Computed values

Task: estimate the r2SCAN result for TiAsTe (Immm, orthorhombic).
Answer: Drude plasma frequency in the a direction 2.0 eV, plasma frequency along the b axis 1.2 eV and plasma frequency ωp along c 1.5 eV

Task: estimate the PBEsol + spin-orbit coupling result for Ta3Ga2 (P4/mbm, tetragonal).
Answer: Drude plasma frequency in the a direction 2.9 eV and plasma frequency ωp along c 4.7 eV

Q: What does PBEsol give for Y2FeRu3 (R-3m, rhombohedral)?
A: The majority-spin plasma energy is 2.6 eV, the majority-spin density of states at the Fermi level is 0.26 per eV per atom, the λep for majority-spin carriers is 0.50, the majority-spin transport electron-phonon coupling constant is 0.41, the ωp for minority-spin electrons is 2.7 eV and the Fermi-level DOS of minority-spin electrons is 0.55 per eV per atom.

Task: estimate the r2SCAN result for ZrGeSb (P4/nmm, tetragonal).
Answer: Drude plasma frequency in the a direction 5.2 eV and plasma frequency ωp along c 2.4 eV